[DFT-r2SCAN] Ti2Ag3 (I4/mmm), no spin: ρ = 8.11 g/cm^3, cohesive energy of the solid = 3.64 eV atom⁻¹, N(EF) = 0.34 per eV per atom
[DFT-r2SCAN] hexagonal NiMnAs (P6_3/mmc): ρ = 7.23 g/cm^3, signed distance to the hull of all other phases (positive above) = 149 meV per atom, cohesive energy of the solid = 3.85 eV atom⁻¹, N(EF) = 0.28 per eV per atom